First-principles data

According to r2SCAN+rVV10, an orthorhombic (Pca2_1) HfO2(001) ferroelectric capacitor with Ta-terminated TaC(111) electrodes at zero bias (8 cation layers, rock-salt TaC strained to match the film, abrupt interfaces, single domain, polarization referenced to cubic fluorite) (remark: not checked against measurements) has a lower principal strain of the electrode to fit the film (positive if tensile) of -4.5 % and a higher principal strain of the electrode to fit the film (positive if tensile) of -4.3 %.

According to r2SCAN+rVV10, a shorted capacitor of polar (Pca21) ZrO2 (001) between VO2-ended SrVO3(001) electrodes (8 cation planes thick, cubic perovskite SrVO3 strained to fit the film, abrupt single-domain model, polarization counted from cubic fluorite) (remark: not checked against measurements) has a lower principal strain of the electrode to fit the film (positive if tensile) of -6.3 % and a higher principal strain of the electrode to fit the film (positive if tensile) of -2.5 %.

At the r2SCAN+rVV10 level, an MFM capacitor at 0 V (ferroelectric: Pca21 Hf0.5Zr0.5O2 (111), both electrodes: V-terminated VN (111)) (6 cation layers, ordered alloy, rock-salt VN strained to match the film, abrupt interfaces, single domain, polarization referenced to cubic fluorite) (remark: not checked against measurements) shows a lower principal strain of the electrode to fit the film (positive if tensile) of -6.9 % and a higher principal strain of the electrode to fit the film (positive if tensile) of -4.4 %.

At the r2SCAN+rVV10 level, a shorted capacitor of wurtzite AlN (0001) between O-ended RuO2(101) electrodes (8 cation planes thick, rutile RuO2 strained to fit the film, single domain) (remark: not checked against measurements) shows a lower principal strain of the electrode to fit the film (positive if tensile) of -1.5 % and a higher principal strain of the electrode to fit the film (positive if tensile) of 4.0 %.

At the r2SCAN+rVV10 level, (0001)-oriented wurtzite AlN between short-circuited (110)-oriented RhAl electrodes (8 cation layers thick, CsCl-type RhAl strained to match the film, abrupt interfaces, single domain) (remark: not checked against measurements) shows a lower principal strain of the electrode to fit the film (positive if tensile) of 4.2 % and a higher principal strain of the electrode to fit the film (positive if tensile) of 6.4 %.

According to r2SCAN+rVV10, a wurtzite Al0.75Sc0.25N(0001) film sandwiched between Si-terminated CoSi2(111) electrodes under short-circuit conditions (8 cation planes thick, ordered alloy with zigzag chains of the rarer cation, fluorite-type CoSi2 strained to fit the film, abrupt single-domain model) (remark: not checked against measurements) has a lower principal strain of the electrode to fit the film (positive if tensile) of -1.3 % and a higher principal strain of the electrode to fit the film (positive if tensile) of -0.6 %.

According to r2SCAN+rVV10, a short-circuited metal-insulator-metal stack of hexagonal wurtzite Al0.67Sc0.33N(0001) with SrO-terminated SrIrO3(001) on both sides (8 cation planes thick, ordered alloy with zigzag chains of the rarer cation, cubic perovskite SrIrO3 strained to fit the film, single domain) (remark: not checked against measurements) has a lower principal strain of the electrode to fit the film (positive if tensile) of 0.6 % and a higher principal strain of the electrode to fit the film (positive if tensile) of 5.1 %.

According to r2SCAN+rVV10, WZ Ga0.67Sc0.33N(0001) between Mo-terminated MoN(0001) plates with no voltage across them (8 cation planes thick, ordered alloy with zigzag chains of the rarer cation, NiAs-type MoN strained to fit the film, single domain) (remark: not checked against measurements) has a lower principal strain of the electrode to fit the film (positive if tensile) of 0.3 % and a higher principal strain of the electrode to fit the film (positive if tensile) of 0.4 %.

According to r2SCAN+rVV10, WZ GaN(0001) between N-terminated WN(0001) plates with no voltage across them (8 cation layers thick, NiAs-type WN strained to match the film, abrupt interfaces, single domain) (remark: not checked against measurements) has a lower principal strain of the electrode to fit the film (positive if tensile) of -2.5 % and a higher principal strain of the electrode to fit the film (positive if tensile) of -2.5 %.

According to r2SCAN+rVV10, a shorted capacitor of wurtzite AlN (0001) between Rh(001) electrodes (8 cation planes thick, fcc Rh strained to fit the film, abrupt single-domain model) (remark: not checked against measurements) has a lower principal strain of the electrode to fit the film (positive if tensile) of -3.7 % and a higher principal strain of the electrode to fit the film (positive if tensile) of 0.1 %.

According to r2SCAN+rVV10, a shorted capacitor of tetragonal (P4mm) PbTiO3 (001) between Ni-ended NiAl(001) electrodes (17 cation planes thick, ending in PbO, CsCl-type NiAl strained to fit the film, abrupt single-domain model) (remark: not checked against measurements) has a lower principal strain of the electrode to fit the film (positive if tensile) of -4.0 % and a higher principal strain of the electrode to fit the film (positive if tensile) of -4.0 %.

According to r2SCAN+rVV10, a zero-bias MIM junction of FE Hf0.5Zr0.5O2(001) (Pca2_1) with Mo(110) on both sides (film: 4 cation layers, ordered alloy, single domain, electrodes: BCC Mo strained to film, interfaces: abrupt, polarization reference: cubic fluorite) (remark: not checked against measurements) has a lower principal strain of the electrode to fit the film (positive if tensile) of 0.7 % and a higher principal strain of the electrode to fit the film (positive if tensile) of 2.6 %.

According to r2SCAN+rVV10, the W(110)/ZrO2(100)/W(110) heterostructure in short circuit with ZrO2 in the P42/nmc phase (8 cation planes thick, clamped to the polar phase's lattice, pseudocubic indices, fourfold axis in the plane along the polar phase's long axis, bcc W strained to fit the film, abrupt single-domain model) (remark: not checked against measurements) has a lower principal strain of the electrode to fit the film (positive if tensile) of 0.8 % and a higher principal strain of the electrode to fit the film (positive if tensile) of 2.6 %.

According to r2SCAN+rVV10, a shorted capacitor of polar (Pca21) Hf0.5Zr0.5O2 (001) between Pt(110) electrodes (8 cation planes thick, ordered alloy, fcc Pt strained to fit the film, abrupt single-domain model, polarization counted from cubic fluorite) (remark: not checked against measurements) has a lower principal strain of the electrode to fit the film (positive if tensile) of -5.7 % and a higher principal strain of the electrode to fit the film (positive if tensile) of -4.0 %.

At the r2SCAN+rVV10 level, a short-circuited metal-ferroelectric-metal capacitor with (001)-oriented Pca21 HfO2 and IrAl(110) electrodes (t_FE = 8 cation layers, IrAl (CsCl type) strained to the FE, abrupt interfaces, single domain, P referenced to Fm-3m fluorite) (remark: not checked against measurements) shows a lower principal strain of the electrode to fit the film (positive if tensile) of 0.8 % and a higher principal strain of the electrode to fit the film (positive if tensile) of 2.6 %.

According to r2SCAN+rVV10, the short-circuited Pd/PbTiO3/Pd heterostructure (tetragonal P4mm film, all layers (001)-oriented) (17 cation planes thick, ending in PbO, fcc Pd strained to fit the film, abrupt single-domain model) (remark: not checked against measurements) has a lower principal strain of the electrode to fit the film (positive if tensile) of -0.5 % and a higher principal strain of the electrode to fit the film (positive if tensile) of -0.5 %.